{"compound": "Cu2(SeO3)2·H2O", "space_group": "P21/c", "method": "r2SCAN shifted to the HSE06 gap", "onset of direct absorption at 1 per μm [eV]": 3.73, "theoretical onset above band gap [eV]": 0.07, "onset of direct absorption at 10 per μm [eV]": 3.90, "direct absorption at 589 nm [per μm]": 0.00, "efficiency of an ideal solar cell 0.5 μm thick by direct absorption [%]": 0.5}
{"compound": "Cu2NiTeO6", "space_group": "I212121", "method": "r2SCAN+U shifted to the HSE06 gap", "onset of direct absorption at 1 per μm [eV]": 3.06, "theoretical onset above band gap [eV]": 0.01, "onset of direct absorption at 10 per μm [eV]": 3.26, "direct absorption at 589 nm [per μm]": 0.00, "efficiency of an ideal solar cell 0.5 μm thick by direct absorption [%]": 3.9}
{"compound": "C17H18OS2", "space_group": "Iba2", "method": "r2SCAN+rVV10 shifted to the HSE06 gap", "onset of direct absorption at 1 per μm [eV]": 4.56, "theoretical onset above band gap [eV]": 0.19, "onset of direct absorption at 10 per μm [eV]": 4.89, "direct absorption at 589 nm [per μm]": 0.00, "efficiency of an ideal solar cell 0.5 μm thick by direct absorption [%]": 0.0}
{"compound": "NaSrCuF6", "space_group": "P312", "method": "r2SCAN shifted to the HSE06 gap", "onset of direct absorption at 1 per μm [eV]": 4.35, "theoretical onset above band gap [eV]": 0.01, "onset of direct absorption at 10 per μm [eV]": 4.41, "direct absorption at 589 nm [per μm]": 0.00, "efficiency of an ideal solar cell 0.5 μm thick by direct absorption [%]": 0.0}